formula	case	method	remark	result
a-GaZnO (Ga:Zn = 2:1)	O atom (bonded to 2 Ga and 1 Zn; 2.68 Å from the defect) at interstitial H (charge -1; as H on metal; nearest metals Zn at 1.6 Å, Zn at 1.7 Å, Zn at 2.4 Å, Zn at 2.8 Å and Ga at 3.5 Å)	r²SCAN	such values missed their lab check; a learned potential made the glass; usually not the lowest form at this charge; includes a lasting rearrangement of the glass	oxygen-17 quadrupolar coupling C_Q 4.07 MHz; EFG asymmetry parameter η 0.50
a-InGaZnO4 at a low density of 5.53 g/cm³	O atom (bonded to 2 In and 1 Ga; 2.78 Å from the defect) at an O vacancy (charge +2; the missing O was bonded to 2 In and 2 Ga; nearest metals In at 2.3 Å, Ga at 2.5 Å, In at 2.6 Å, Ga at 3.0 Å and Ga at 3.3 Å)	LAK on r²SCAN geometries	such values missed their lab check; a learned potential made the glass	oxygen-17 quadrupolar coupling C_Q 5.17 MHz
amorphous 5:1:6 indium-gallium-zinc oxide	O atom (bonded to 1 In and 3 Zn; 2.84 Å from the defect) at interstitial H (charge -1; as a hydroxyl; nearest metals Zn at 2.3 Å, Zn at 2.3 Å, Zn at 2.5 Å, In at 2.6 Å and Ga at 2.7 Å)	r²SCAN	such values missed their lab check; a learned potential made the glass; it may ionize in a larger cell; metals trap two of the electrons, and in HSE06 such forms are almost never as stable as charge +1; includes a lasting rearrangement of the glass; the sign means little, as η is near 1	oxygen-17 quadrupolar coupling C_Q 1.93 MHz; EFG asymmetry parameter η 0.96
a-InZnO (In:Zn = 1:3)	O atom (bonded to 1 In and 3 Zn; 3.89 Å from the defect) at interstitial H (charge -1; as a hydroxyl; nearest metals Zn at 2.2 Å, Zn at 2.4 Å, Zn at 2.4 Å, In at 2.6 Å and Zn at 2.7 Å)	r²SCAN	such values missed their lab check; a learned potential made the glass; it may ionize in a larger cell; metals trap two of the electrons, and in HSE06 such forms are almost never as stable as charge +1; includes a lasting rearrangement of the glass	oxygen-17 quadrupolar coupling C_Q -3.44 MHz; EFG asymmetry parameter η 0.49
amorphous 3:1:2 indium-gallium-zinc oxide	O atom (neighbours Ga at 1.85 Å (which has 4 O), In at 2.03 Å (5 O), In at 2.08 Å (5 O); 3.81 Å from the defect) at interstitial H (charge -1; as H on metal; nearest metals Zn at 1.7 Å, In at 1.9 Å, Ga at 2.4 Å, Zn at 3.2 Å and In at 3.3 Å)	r²SCAN	such values missed their lab check; a learned potential made the glass; usually not the lowest form at this charge	oxygen-17 quadrupolar coupling C_Q 4.19 MHz; EFG asymmetry parameter η 0.41
a-InGaO (In:Ga = 1:5)	O atom (bonded to 3 Ga; 2.53 Å from the defect) at an O vacancy (charge 0; the missing O was bonded to 3 Ga; nearest metals Ga at 1.5 Å, Ga at 1.6 Å, Ga at 2.3 Å, In at 3.1 Å and Ga at 3.4 Å)	HSE06 on r²SCAN geometries	such values missed their lab check; a learned potential made the glass	oxygen-17 quadrupolar coupling C_Q 6.31 MHz
amorphous 2:1:1 indium-gallium-zinc oxide	O atom (bonded to 4 In at 2.13 to 2.29 Å), defect-free quenched configuration #3	r²SCAN	such values missed their lab check; a learned potential made the glass	oxygen-17 quadrupolar coupling C_Q -2.05 MHz; EFG asymmetry parameter η 0.39
Ga2O3 in the amorphous phase	O atom (bonded to 3 Ga; 3.43 Å from the defect) at interstitial H (charge +1; as a hydroxyl; nearest metals Ga at 2.4 Å, Ga at 2.5 Å, Ga at 3.0 Å, Ga at 3.3 Å and Ga at 3.4 Å)	LAK on r²SCAN geometries	such values missed their lab check; a learned potential made the glass	oxygen-17 quadrupolar coupling C_Q 5.78 MHz
amorphous 3:1:1 indium-gallium-zinc oxide	O atom (bonded to 4 In; 3.35 Å from the defect) at interstitial H (charge -1; as H on metal; nearest metals In at 1.9 Å, In at 2.0 Å, In at 2.7 Å, Zn at 2.9 Å and In at 3.2 Å)	r²SCAN	such values missed their lab check; a learned potential made the glass; usually not the lowest form at this charge; includes a lasting rearrangement of the glass	oxygen-17 quadrupolar coupling C_Q 2.87 MHz; EFG asymmetry parameter η 0.56
amorphous 1:1:2 indium-gallium-zinc oxide	O atom (bonded to 2 In and 2 Zn; 2.71 Å from the defect) at interstitial H (charge -1; as H on metal; nearest metals In at 1.8 Å, In at 2.0 Å, In at 2.9 Å, Zn at 3.0 Å and Zn at 3.0 Å)	HSE06 on r²SCAN geometries	such values missed their lab check; a learned potential made the glass; usually not the lowest form at this charge; includes a lasting rearrangement of the glass	oxygen-17 quadrupolar coupling C_Q -3.16 MHz
amorphous In-Ga oxide (In:Ga = 3:1)	O atom (bonded to 3 In and 1 Ga; 3.22 Å from the defect) at an O vacancy (charge 0; the missing O was bonded to 3 In and 1 Ga; nearest metals Ga at 1.6 Å, In at 1.9 Å, In at 2.4 Å, In at 2.5 Å and In at 3.7 Å)	LAK on r²SCAN geometries	such values missed their lab check; a learned potential made the glass	oxygen-17 quadrupolar coupling C_Q -2.28 MHz
a-InZnO (In:Zn = 1:1)	O atom (bonded to 3 In and 1 Zn; to 2 In and 2 Zn without the defect; 3.58 Å from the defect) at an O vacancy holding one H (charge +1; as H on metal; the missing O was bonded to 3 In and 1 Zn; nearest metals In at 2.0 Å, In at 2.3 Å, In at 2.5 Å, Zn at 2.6 Å and Zn at 2.6 Å)	LAK on r²SCAN geometries	such values missed their lab check; a learned potential made the glass	oxygen-17 quadrupolar coupling C_Q -1.17 MHz